Computed values

GFN1-xTB (tight binding) predicts that InGaPAs in Pmm2 (3 + 3 superlattice) has a Hill-averaged shear modulus GH of 25.32 GPa, a Hill-averaged Young's modulus of 67.27 GPa, a Poisson's ratio (Hill) of 0.329, an empirical-model Hv of 3.823 GPa, a longitudinal acoustic velocity (polycrystalline average) of 4.496 km/s and a vt (polycrystal) of 2.272 km/s.
r²SCAN predicts that fluorite-type BaF₂ has a calculated Eg of 7.2 eV. As measured, BaF2 (Fm-3m) has a band gap of 11.0 eV (cubic fluorite).